{"formula": "tungsten", "sg": "Im-3m, cubic", "case": "gold replacing tungsten at the pure edge (1/2)⟨111⟩ dislocation, b = 1/2⟨111⟩, line direction ⟨112⟩, slip plane (110), defect spacing of 7.7 Å along the line", "xc": "r2SCAN on PBEsol geometries", "remark": "this method missed its lab check", "defect–dislocation interaction energy, with attraction counted as positive [eV]": 1.56}
{"formula": "N-decorated V_S near the interface between amorphous HfO2 and monolayer MoS2", "case": "1L-MoS2 side of interface 1, defect-interface separation 1.5 Å", "xc": "HSE06+D3(BJ)", "remark": "one site in one model; not checked against measurements", "energy released on binding a free N atom, with the defect in charge state +1 both before and after [eV]": 6.01, "energy released on binding a free N atom, with the defect in charge state 0 both before and after [eV]": 5.91, "binding energy of N relative to the free atom (positive = bound), Fermi energy at the valence band edge of monolayer MoS2 [eV]": 6.01, "Eb relative to an isolated N atom (positive if bound), EF at midgap of monolayer MoS2 [eV]": 6.06, "binding energy (positive if bound) relative to a free N atom, Fermi level at the CBM of monolayer MoS2 [eV]": 6.31}
{"formula": "alpha-alumina", "sg": "R-3c, rhombohedral", "case": "Zn_Al–C_O complex, charge -1, spin 1, about C1 symmetry, nucleus: O with 3 Al at 1.81 to 1.97 Å and 1 Zn at 2.16 Å, 2.64 Å from the atom with the most spin", "xc": "HSE06 hybrid DFT", "¹⁷O HFC principal value Aii (lowest in magnitude) [MHz]": -14.4, "oxygen-17 hyperfine interaction tensor eigenvalue with the middle absolute value [MHz]": -15.2, "largest-magnitude principal value of the ¹⁷O hyperfine tensor [MHz]": -32.7, "core contribution to the ¹⁷O Fermi contact term [MHz]": 4.80}
{"formula": "a shorted capacitor of wurtzite Al0.67Sc0.33N (0001) on W(110) and under Al(111)", "case": "8 cation planes thick, ordered alloy with zigzag chains of the rarer cation, bcc W and fcc Al strained to fit the film, abrupt single-domain model", "xc": "PBEsol on r2SCAN+rVV10 geometries", "remark": "not checked against measurements; an electrode reconstructed; such voltages were far off in lab checks, mostly with the wrong sign", "built-in voltage (ΦBn,top − ΦBn,bottom)/q at D = 0 [V]": -0.14}
{"formula": "orthorhombic (Pca2_1) Hf0.5Zr0.5O2(001) ferroelectric capacitor with W(110) electrodes at zero bias", "case": "thickness 8 cation layers, ordered alloy, in-plane biaxial strain -1%, bcc-W strained to the film's lattice, single domain, abrupt interfaces, cubic fluorite as the polarization reference", "xc": "TASK on r2SCAN+rVV10 geometries", "remark": "not checked against measurements", "Ez in the film (+z along the out-of-plane polarization) [MV/cm]": 2.4}
{"formula": "interstitial W in a-SiN:H with 20 at.% H", "case": "average of the lowest-energy sites of the cells", "xc": "r2SCAN+rVV10 on r2SCAN geometries", "remark": "not checked against measurements; the glass is a bond-switching model", "ε(+/2+) − Ev [eV]": 0.64, "ε(0/+) − Ev [eV]": 1.57}
{"formula": "reaction Pt(CH3)3(Cp)* → Pt(CH2)(CH3)2(Cp)* + H* on Si-terminated PtSi(011) (axes b < a < c) precovered with 3.8 N(CH3)2 per nm²", "case": "surface cell area 1.58 nm²", "xc": "optB88-vdW//rev-vdW-DF2", "remark": "the same calculation in rev-vdW-DF2 missed its lab check on clean surfaces' barriers", "reaction barrier measured from the adsorbed reactant [eV]": 1.64, "apparent activation energy relative to the gas-phase reactant [eV]": 0.92}
{"formula": "carbon", "sg": "P6_3/mmc, hexagonal", "case": "cleavage along the (11-20) plane, graphitic phase, cleaved between atomic planes spaced 1.23 Å apart", "xc": "r2SCAN+rVV10", "rigid decohesion energy at an opening of 1.05 Å [J m⁻²]": 10.032, "rigid decohesion energy at an opening of 1.4 Å [J m⁻²]": 12.123, "rigid decohesion energy at an opening of 1.9 Å [J m⁻²]": 12.723, "rigid decohesion energy at an opening of 2.6 Å [J m⁻²]": 12.885, "rigid decohesion energy at an opening of 3.6 Å [J m⁻²]": 12.978, "unrelaxed W_sep at large separation [J m⁻²]": 13.064}